{"formula": "TmAgSe2", "sg": "P-3m1", "xc": "r2SCAN", "remark": "4f levels left out", "calculated least direct gap [eV]": 1.96, "calculated band gap with spin-orbit coupling [eV]": 1.43}
{"formula": "orthorhombic NaLiBeF₄", "sg": "Pnma, no. 62", "xc": "r2SCAN", "net moment [μB/atom]": 0.00}
{"formula": "Ga7AsN8", "sg": "Cmc21", "xc": "TASK", "calculated excess of the least direct gap over the band gap in TASK [eV]": 0.16}
{"formula": "LaTiTaO6", "sg": "P312", "xc": "r2SCANh", "remark": "without LO-TO splitting", "top optical phonon [cm-1]": 770}